Computed values

According to r2SCAN meta-GGA, the carbon-oxygen pair (CP–OP) in InP (charge 0) has a Bader partial charge q on one phosphorus atom lying 4.5 Å from the defect center of -0.83 e, a q_Bader(P) averaged over 3 atoms 5.4 Å from the defect center of -0.83 e, a Bader partial charge q on one indium atom lying 6.1 Å from the defect center of 0.82 e and a Bader partial charge q on one phosphorus atom lying 6.1 Å from the defect center of -0.83 e.